First-principles data

| Compound | Space group | Method | Density of states within about 0.4 eV of the Fermi level [states/eV per atom] | Spin polarisation near the Fermi level [%] | Shear modulus (Hill average) [GPa] | Young's modulus (Hill average) [GPa] | Largest spin moment on one atom [μB] | Poisson's ratio (Hill average) |
|---|---|---|---|---|---|---|---|---|
| MoFe3Co | P1 | DFT-PBEsol | 0.953 | -25.90 | 93.37 | 246.6 | 2.267 | 0.320 |